First-principles data

DFT-PBEsol run on HfTiSi4 [Amm2], Ga substituting for Si (site 3 of 4), 12.5% Ga finished: density of states within about 0.4 eV of the Fermi energy = 0.247 states/eV per atom
PBE+D3(BJ) run on HfSnSe2Te2 [Pm] finished: density of states within about 0.2 eV of the Fermi energy = 0.277 states/eV per atom
DFT-PBEsol run on YSe [I4/mmm], P_Se center, doped at 1 in 16, biaxially strained by -2.4% in the (001) plane finished: density of states within about 0.4 eV of the Fermi energy = 0.463 states/eV per atom
r2SCAN+D3(BJ) run on anhydrite (CaSO4) [Cmcm] finished: theoretical direct gap Eg,dir = 7.424 eV